ordered Sr0.5Ca0.5RuO3 [Amm2], neutral vacant oxygen site (site 4 of 4), 30 atoms per supercell, pure elements as reference; DFT (PBE) (remark: doubtful: it includes the strain energy of another functional's geometry); defect formation energy: 3.34 eV
GaAl2Sb3 [P3m1], neutral Sb vacancy (next to 3 Al and 1 Ga), 24-atom cell, from the pure elements; PET-OMat-S (machine-learned potential); defect formation energy: 3.01 eV
CsO2 [I4/mmm], neutral Cs vacancy, under -2% of biaxial strain in the (001) plane, 24-atom cell, Cs-rich; AM05 (remark: doubtful: it includes the strain energy of another functional's geometry); defect formation energy: 3.11 eV
Bi2SbTe3 [P3m1], neutral vacant tellurium site (site 4 of 6), 36 atoms per supercell, pure elements as reference; PBE+D3(BJ) (remark: doubtful); defect formation energy: 1.86 eV
antimony selenoiodide (SbSeI) [Pnma], neutral selenium on the iodine site, 24 atoms per supercell, pure elements as reference; PET-OMat-S+D3(BJ) (machine-learned potential); defect formation energy: 1.32 eV
Ca4PSbO [I4mm], neutral vacant calcium site (6-fold site), 35 atoms per supercell, pure elements as reference; DFT (PBE) (remark: doubtful: it includes the strain energy of another functional's geometry); defect formation energy: 3.79 eV
HfPtSi2 [Pmn21], neutral vacant platinum site, 32 atoms per supercell, pure elements as reference; DFT (PBEsol); defect formation energy: 2.15 eV
titanium orthosilicate (TiSiO4) [F-43m], neutral vacant titanium site, 24 atoms per supercell, pure elements as reference; r2SCAN meta-GGA (remark: doubtful: it includes the strain energy of another functional's geometry); defect formation energy: 17.03 eV
TiNbSi4 [Amm2], neutral niobium on the titanium site, 30 atoms per supercell, pure elements as reference; r2SCAN meta-GGA; defect formation energy: 0.56 eV
ordered Hf0.5Ti0.5Se2 [P-3m1], neutral oxygen interstitial defect, 24 atoms per supercell, pure elements as reference; r2SCAN+D3(BJ); defect formation energy: -1.72 eV
Hf4WC5 [R-3m], neutral vacant carbon site (site 2 of 3), 30 atoms per supercell, pure elements as reference; DFT (PBE) (remark: doubtful: it includes the strain energy of another functional's geometry); defect formation energy: 1.44 eV
NbTaTi2Si4 [Pmmm], neutral Ta vacancy, 32-atom cell, from the pure elements; DFT (PBEsol); defect formation energy: 1.89 eV
Mg3ICl5 [P31m], neutral copper interstitial defect, 27 atoms per supercell, pure elements as reference; DFT-LDA (remark: doubtful: it includes the strain energy of another functional's geometry); defect formation energy: 3.54 eV
PdPtGe [P1], neutral vacant platinum site (site 2 of 3), 27 atoms per supercell, pure elements as reference; r2SCAN meta-GGA; defect formation energy: 0.87 eV
Mg3CdZn2O6 [P3m1], neutral magnesium on the zinc site (site 1 of 2), 36 atoms per supercell, pure elements as reference; DFT (PBE); defect formation energy: -2.43 eV
cubic perovskite barium stannate, neutral oxygen self-interstitial, 40 atoms per supercell, pure elements as reference; r2SCAN+rVV10 (remark: doubtful: it includes the strain energy of another functional's geometry); defect formation energy: 1.52 eV